DFT results

Formula & System & Method & Remark & Formation energy in charge state -1 [eV] \\
\hline
interstitial F in amorphous InGaZnO4 & at a site where it rests at charge -1 as a fluoride ion, with F bonded to In at 2.12 Å, In at 2.12 Å, Fermi level at the conduction band minimum, against ½F2 & HSE06 & a learned potential made the glass; not checked against measurements; one site in one model & -3.50 \\